First-principles data

dissociative attachment process e + SOF → O⁻ + SF in the gas phase by CCSD(T)//ωB97X-D3(BJ) (remark: not checked against measurements) → thermodynamic threshold (T = 0 K) 3.90 eV
H in hcp Ru at the symmetric tilt grain boundary with boundary plane (10-12) and rotation axis [1-210], one solute atom per 0.69 nm² by r²SCAN (remark: not checked against measurements) → energy change on moving the solute from an interstitial site in bulk Ru to its most stable site on either fracture surface -0.91 eV
reaction of adsorbed Al(CH3)3 with adsorbed RhCl(CO)2 to form adsorbed Al(CH3)3Cl and Rh(CO)2 on Rh(111) by optB88-vdW//rev-vdW-DF2 (remark: the same calculation in rev-vdW-DF2 missed its lab check; only an estimate, as no saddle converged; the top lies below the separated reactants or products) → transition-state energy relative to the separately adsorbed reactants 0.90 eV
Pca21-phase Hf0.5Zr0.5O2 with tin on 6.25% of its cation sites and charge-uncompensated vacancies on 1.56% of its O sites, stress-free, one quasi-random Hf15Zr15Sn2O63 cell by HSE06 (remark: not checked against measurements) → VRH bulk modulus 186 GPa, shear modulus (Voigt–Reuss–Hill average) 103 GPa
isolated neutral Ti–Lu diatomic system, lowest electronic state found, relative to the separate atoms by scalar-relativistic LDA (remark: not checked against measurements) → interatomic potential at 2.2 Å -2.257 eV
RuO4 adsorbed on Mo(110)-(2×1)-O with 0.5 ML O in threefold hollows, coverage 0.89 per nm², intact by rev-vdW-DF2 (remark: partly dissociated, with a bond stretched by over 18%; at best metastable, as a reacted form is lower in r2SCAN+rVV10; a bond of the surface opens) → shortest adsorbate–surface O–Mo distance 2.05 Å
SiC (P6_3mc, no. 186), 1/3[-1100](0001) slip, 4H polytype, in the glide set, under 3% tensile strain along the plane's normal, counting the work against that constant stress by PBEsol on r2SCAN geometries (remark: not checked against measurements) → γus (normal relaxation only) 2798 mJ/m², generalized stacking fault energy (GSFE) at the end of the slip path, relaxed only normal to the fault plane 16.6 mJ/m²
α-Al2O3, Mo interstitial, in its lowest form at each charge by r²SCAN (remark: not checked against measurements) → algebraically smallest eigenvalue of Pij, the elastic dipole tensor, in the 0 charge state (positive if the crystal expands) 29.0 eV, median of the three elastic dipole tensor eigenvalues for the defect with charge 0 (positive when the crystal tends to expand) 29.9 eV, elastic dipole tensor, max. principal value (q = 0, > 0 for expansion) 29.9 eV